Calculated properties

Compound; Space group; Theory; Remark; Alloy formation enthalpy from the I4/m parent compounds Zr4W and Zr4Ta [meV per atom]
Zr8TaW; P-1, No. 2; r2SCAN; doubtful: the cell and its end members may not have kept one structure; -8.731